When tetragonal CaGdCuO4 (space group I4mm, tetragonal) (cell parameters taken from SrGdCuO4) is calculated with GGA-PBEsol, the density of states within about 0.2 eV of the Fermi energy is 0.297 states/eV per atom, the spin polarization near the Fermi level is -0.26 % and the maximum spin magnetic moment on a single atom is 6.781 μ_B.